At the MACE-MPA-0 (machine-learned potential) level, Sc5Al3N8 (scandium aluminum nitride) in P2/m (Pm configuration, 54% heteroatomic pairs) shows a lowest zone-center optical phonon frequency (negative if imaginary) of -114.8 cm^-1.

According to GLLB-SC, a sheet of ZrHfSeS3O2 (+2% equibiaxial in-plane strain) has a conduction-band effective mass of 0.82 mₑ.

According to WC, a sheet of TaVNb2S8 (tantalum vanadium niobium sulfide) has a vacuum work function of 5.51 eV.

At the PBEsol level, the Li-Mg-Pb compound Li2MgPb in Fm-3m shows a D(E) averaged from about 0.2 eV below to about 0.2 eV above EF of 0.247 states/eV per atom and an average vF of 8.533 10⁵ m/s.

According to PBE, baddeleyite-type TiO2 in P21/c (+1% biaxial strain in the (100) plane) (remark: doubtful: it includes the strain energy of another functional's geometry) has an energy difference ΔE with respect to the unstrained lattice of -5.549 meV atom⁻¹.

According to PET-OMAD-S (machine-learned potential), CdZnTe2 (cadmium zinc telluride) in P-4m2 has a bulk modulus K of 43 GPa.

According to PBE, GeSi3O8 in P-4m2 has a cell volume per atom of 18.2 Å^3/atom.

At the PBEsol level, In4P3As in Amm2 (remark: doubtful: it includes the strain energy of another functional's geometry) shows a formation energy from the elements of -0.19 eV atom⁻¹.

At the r²SCAN level, Al3P2As in P3m1 shows a theoretical bandgap energy of 1.71 eV.

At the PBE+D3(BJ) level, GaBiSe2Te in R3m shows a cell volume per atom of 26.0 Å^3/atom.

At the LDA level, Na9Ga4 in Cmcm (+2% biaxial strain in the (001) plane) (remark: doubtful) shows a D(E) averaged from about 0.4 eV below to about 0.4 eV above EF of 0.394 states/eV per atom.

At the LDA level, Ba2CaOsO6 in Fm-3m shows a total magnetic moment per atom of 0.03 Bohr magnetons per atom.

In experiments on SiTi (orthorhombic, Pnma), the density is 4.24 g/cm³. At the PBE level, SiTi in Fm-3m shows an a of 5.096 Å, a ρ_calc of 3.812 g/cm³, an average nearest-neighbor distance ⟨dNN⟩ of 2.548 Å, a minimum first-shell distance around Si of 2.548 Å and a largest Si–ligand distance in the first coordination shell of 2.548 Å.

At the MACE-MPA-0 (machine-learned potential) level, AlGa3AsSb3 in P3m1 ((10-10) in-plane biaxial strain of +2%) shows a cell volume per atom of 29.1 Å^3/atom.

According to r²SCAN+D3(BJ), aluminium thiophosphate (AlPS4) in I222 ((001) in-plane biaxial strain of +2.4%) has an a of 5.745 Å, a cell length b of 5.768 Å, a c of 8.908 Å, a ρ_calc of 2.095 g/cm³, an average nearest-neighbor distance ⟨dNN⟩ of 2.090 Å and a minimum first-shell distance around S of 2.055 Å.

According to revTPSS, Sc3BBi in Pm-3m has a cell volume per atom of 20.2 Å^3/atom.

According to PET-OMAD-S (machine-learned potential), Cd2ZnSe3 (cadmium zinc selenide) in I-4m2 (remark: without LO-TO splitting) has a highest-frequency Γ mode without LO–TO splitting of 205 cm^-1.

At the HSE06@PBE level, RbAu in Pm-3m (+2.25% biaxial strain in the (001) plane) shows a theoretical direct band gap of 2.089 eV.

At the RPBE level, CuSn4 in Ccce (-1% biaxial strain in the (001) plane) (remark: doubtful) shows a D(E) averaged from about 0.2 eV below to about 0.2 eV above EF of 0.442 states/eV per atom.

At the PET-OMAD-S (machine-learned potential) level, GaInAsSb in P3m1 shows a cell volume per atom of 28.4 Å^3/atom.

According to MACE-MPA-0 (machine-learned potential), Ta2Ru2Ni3Si8 (tantalum ruthenium nickel silicide) in R3m has a bulk modulus K of 166 GPa.

At the RPBE level, SnSiO4 in C2 (remark: doubtful: it includes the strain energy of another functional's geometry) shows a formation energy from the elements of -1.86 eV atom⁻¹.

According to PBE, Sr3ZrTi2O9 (strontium zirconium titanium oxide) in P4/mmm ((001) in-plane biaxial strain of +2.4%) has a theoretical bandgap energy of 1.72 eV.

According to PBE, ZrTi3O8 (zirconium titanium oxide) in Cm ((100) in-plane biaxial strain of +1.6%) (remark: doubtful) has a conduction-band effective mass of 2.45 mₑ.